[DFT (r2SCAN)] Li2ThBi2 (P-3m1), at 3 GPa: theoretical band-gap energy = 0.7 eV
[HISS] Ge1 Nb4 Si3 W2 (Amm2, orthorhombic): theoretical band-gap energy = 0.0 eV
[PBEsol+DMFT] ZrMnO4 (P21/c): theoretical band-gap energy = 1.9 eV
[DFT (PBEsol)] InSnSb (I4mm): theoretical band-gap energy = 0.0 eV
[HSE12s] Fe3 Ga1 N1 (Cmcm, orthorhombic) (remark: doubtful: it relaxed to a cell whose proportions differ from the given one's by over 8%): theoretical band-gap energy = 0.0 eV
[DFT (r2SCAN)] R-Nb2O5, +1% biaxial strain in the (010) plane: theoretical band-gap energy = 2.8 eV [measured: Nb2O5 (phase not stated): band gap 3.4 eV (n-type)]
[hybrid DFT (HSE06)] Bi2 Te3 (R-3c, rhombohedral): theoretical band-gap energy = 0.8 eV [measured: Bi2 Te3 (trigonal, R-3m): band gap 0.13 eV]
[hybrid DFT (HSE06)] SrInAlSe4 (P4/nbm), on the lattice of SrGaAlSe4: theoretical band-gap energy = 2.7 eV